Simulation summary

DFT (r2SCAN) predicts that TaTi3C2N2 (R-3m) has an incompressibility of 295 GPa.
DFT (r2SCAN) gives GaPt3Ca2 (R-3m) a volume per atom of 18.5 Å³ per atom.
DFT (r2SCAN) gives Cu2Lu3Li7As6 (P31m) a magnetization M of 0.00 μ_B/atom.
DFT (r2SCAN) gives PtSrGe (P2_13) an E_form of -1.00 eV per atom.